Computed values

At the HSE06-D3(BJ)//r2SCAN+rVV10 level, the reaction O-H* + MoO2Cl2 → O-MoO2Cl* + HCl at a full inhibitor layer of ethanol (bound by EtOH + OH* → C2H5O* + H2O; 3.4 per nm²), less one molecule per cell, on amorphous MoO3 slab with a surface OH density of 4.1 per nm², modeling the native oxide on molybdenum (1.46 nm² cell) (remark: not checked against measurements; one patch of a glass that a learned potential made) shows a reaction energy from the separated reactants to the adsorbed products of -0.31 eV.
At the optB88-vdW//r2SCAN+rVV10 level, the reaction Mo(CO)6 → Mo(CO)5* + CO* at a full inhibitor layer of diethyl sulfide (bound by Et2S → C2H5S* + C2H5*; 2.6 per nm²) on Mo (110), bare (1.54 nm² cell) (remark: not checked against measurements; other bonds change too; the inhibitors move aside, over an unknown barrier) shows a reaction energy from the separated reactants to the adsorbed products of -1.68 eV.
At the rev-vdW-DF2//r2SCAN+rVV10 level, the reaction Ru(tmm)(CO)3 → Ru(tmm)(CO)2* + CO* (Ru(tmm)(CO)3 = tricarbonyl(trimethylenemethane)ruthenium) at a full inhibitor layer of isopropanol (bound by iPrOH → C3H7O* + ½ H2; 3.4 per nm²), less one molecule per cell, on Cu (111), bare (1.48 nm² cell) (remark: not checked against measurements; the inhibitors move aside, over an unknown barrier) shows a reaction energy from the separated reactants to the adsorbed products of -0.30 eV.
According to rev-vdW-DF2//r2SCAN+rVV10, the reaction Si-H* + Hf(MeCp)2Me(OMe) → Si-OMe* + HfH(MeCp)2Me (Hf(MeCp)2Me(OMe) = methoxo(methyl)bis(methylcyclopentadienyl)hafnium) on 4H-SiC(0001), with one H on each top Si atom (0.98 nm² cell) (remark: not checked against measurements; on the hexagonally stacked one of this polytype's two terraces) has a reaction energy from the separated reactants to the adsorbed products of -0.09 eV, a reaction energy including product desorption, relative to the separated reactants of 0.53 eV and an energy required to desorb the gaseous product of 0.62 eV.
According to r2SCAN+rVV10, the reaction O-H* + Ru(EtCp)(dmpd) → O-Ru(EtCp)* + Hdmpd (Ru(EtCp)(dmpd) = (2,4-dimethylpentadienyl)(ethylcyclopentadienyl)ruthenium) on monoclinic ZrO2(-111), hydroxylated (4.5 bridging OH per nm²) (1.33 nm² cell) (remark: not checked against measurements) has a reaction energy from the separated reactants to the adsorbed products of -0.48 eV, a reaction energy including product desorption, relative to the separated reactants of 0.35 eV and an energy required to desorb the gaseous product of 0.82 eV.
According to r2SCAN+rVV10, the reaction O-H* + Hf(MeCp)2Me2 → O-Hf(MeCp)2Me* + CH4 (Hf(MeCp)2Me2 = dimethylbis(methylcyclopentadienyl)hafnium) on TiN(111) with a full monolayer of O at the next-layer N lattice sites and 1/3 ML H bonded to O (1.62 nm² cell) (remark: not checked against measurements) has a reaction energy including product desorption, relative to the separated reactants of -1.90 eV.
At the optB88-vdW//r2SCAN+rVV10 level, the reaction Cl* + RuO4 → RuO4Cl* (bound by one of its O in the place of that Cl) on alpha-cristobalite SiO2(101) with a surface Cl concentration of 4.9 atoms nm⁻² (1.63 nm² cell) (remark: not checked against measurements) shows a reaction energy from the separated reactants to the adsorbed products of 0.15 eV.
According to r2SCAN+rVV10, the reaction C4H7O* + H2O → butanal + OH* at a full inhibitor layer of butanal (bound by butanal → C4H7O* + ½ H2; 5.4 per nm²) on Pt (111), bare (1.67 nm² cell) (remark: this method missed its lab check on layers' densities and losses; other bonds change too) has a reaction energy including product desorption, relative to the separated reactants of 1.83 eV and an energy required to desorb the gaseous product of 0.98 eV.
At the rev-vdW-DF2//r2SCAN+rVV10 level, the reaction MoO2Cl2 → MoO2Cl* + Cl* at a full inhibitor layer of butanethiol (bound by BuSH + OH* → C4H9S* + H2O; 5.7 per nm²), less one molecule per cell, on native oxide of Co metal (wurtzite CoO(0001) model, 5.7 bridging OH groups per nm²) (1.40 nm² cell) (remark: not checked against measurements; a product has no bond to the surface, and might desorb; a surface atom is drawn up, over an unknown barrier; this method nearly closes the oxide's gap) shows a reaction energy from the separated reactants to the adsorbed products of -0.96 eV.
At the optB88-vdW//r2SCAN+rVV10 level, the reaction MoCp2H2 → MoH(C5H5)2* + H* (MoCp2H2 = bis(cyclopentadienyl)dihydridomolybdenum) at a full inhibitor layer of aniline (bound by aniline → C6H6N* + ½ H2; 2.7 per nm²), less one molecule per cell, on W (110), bare (1.48 nm² cell) (remark: not checked against measurements; other bonds change too) shows a reaction energy from the separated reactants to the adsorbed products of -1.43 eV.
According to rev-vdW-DF2//r2SCAN+rVV10, the reaction [C4H11O3P]* + Ru(tmm)(CO)3 → [C4H11O3P]Ru(tmm)(CO)2* + CO (Ru(tmm)(CO)3 = tricarbonyl(trimethylenemethane)ruthenium) at a full inhibitor layer of butylphosphonic acid (bound by BuPO3H2 + OH* → PC4H10O3* + H2O; 3.8 per nm²), less one molecule per cell, on model ruthenium native oxide, disordered RuO2 on Ru(0001), OH density 3.8 per nm² (1.57 nm² cell) (remark: not checked against measurements; its electronic state is in doubt; one patch of a glass that a learned potential made; the reference layer relaxed to a lower form) has a reaction energy from the separated reactants to the adsorbed products of 0.98 eV.
According to optB88-vdW//r2SCAN+rVV10, the reaction [C6H6N]* + GaCl3 → Cl* + [C6H6N]GaCl2 at a full inhibitor layer of aniline (bound by aniline + OH* → C6H6N* + H2O; 4.2 per nm²), less one molecule per cell, on amorphous HfO2 with 6.7 OH per nm² (1.19 nm² cell) (remark: not checked against measurements; one patch of a glass that a learned potential made) has a reaction energy including product desorption, relative to the separated reactants of 0.14 eV.